Calculated properties

r2SCAN+rVV10 run on C₉H₃FMn₂O₆ in C2/c, #15 finished: crystallographic density D_x = 2.36 g/cm^3
DFT-r2SCAN run on CsDy₂Cu₃S₅ in Cmcm, #63 finished: crystallographic density D_x = 5.77 g/cm^3
DFT-r2SCAN run on LiNd₂Si₂ in P4/mbm, #127 finished: crystallographic density D_x = 4.88 g/cm^3
DFT-r2SCAN run on Ti₆CuSn₂ in P-62m, #189 finished: crystallographic density D_x = 6.08 g/cm^3
r2SCAN+rVV10 run on C12H10CdN2O4 in I4122 finished: crystallographic density D_x = 2.01 g/cm^3
DFT-r2SCAN run on ScTa3Ru4 in Pmmm finished: crystallographic density D_x = 13 g/cm^3
r2SCAN+rVV10 run on La₂FeSi in R3m, #160 finished: crystallographic density D_x = 5.32 g/cm^3
DFT-r2SCAN run on Fe₃Ga₂ in R-3m, #166 finished: crystallographic density D_x = 8.05 g/cm^3
r2SCAN+rVV10 run on SrBiS₂F in P4/nmm, #129 finished: crystallographic density D_x = 5.58 g/cm^3
DFT-r2SCAN run on Ce₂ThS₅ in Pnma, #62 finished: crystallographic density D_x = 5.83 g/cm^3
DFT-r2SCAN run on Rb3TlF6 in I4/mmm finished: crystallographic density D_x = 4.21 g/cm^3
DFT-r2SCAN run on La₂NiAu₃Ga₄ in P-4m2, #115 finished: crystallographic density D_x = 9.98 g/cm^3
r2SCAN+rVV10 run on C₂₄H₁₀N₂Na₂O₁₈Zn₄ in C2/m, #12 finished: crystallographic density D_x = 2.37 g/cm^3
DFT-r2SCAN run on La₂CuAu₃Zn₄ in P-4m2, #115 finished: crystallographic density D_x = 9.85 g/cm^3
DFT-r2SCAN run on FePd₃Sb₈ in R-3, #148 finished: crystallographic density D_x = 8.15 g/cm^3
r2SCAN+rVV10 run on InSn₄As₅ in R3m, #160 finished: crystallographic density D_x = 4.98 g/cm^3
DFT-r2SCAN run on La₂Bi₇O₁₄ in P1, #1 finished: crystallographic density D_x = 7.90 g/cm^3
r2SCAN+rVV10 run on In₂(O₂)F₆ in Fmmm, #69 (remark: elastically unstable) finished: crystallographic density D_x = 3.70 g/cm^3
r2SCAN+rVV10 run on TaS₂ in P6₃/mmc, #194 finished: crystallographic density D_x = 6.36 g/cm^3; vs experiment: density 6.86 g/cm³ (hexagonal)
DFT-r2SCAN run on La₂Rh₄PdGe₃ in P-4m2, #115 finished: crystallographic density D_x = 9.03 g/cm^3
DFT-r2SCAN run on ScInO₃ in Pnma, #62 finished: crystallographic density D_x = 5.78 g/cm^3
DFT-r2SCAN run on Sr2MgMoO6 in I4/m finished: crystallographic density D_x = 5.29 g/cm^3
r2SCAN+rVV10 run on C10H6O4 in Fdd2 finished: crystallographic density D_x = 1.63 g/cm^3
r2SCAN+rVV10 run on Sb₁₇S₂₇ in P1, #1 finished: crystallographic density D_x = 4.48 g/cm^3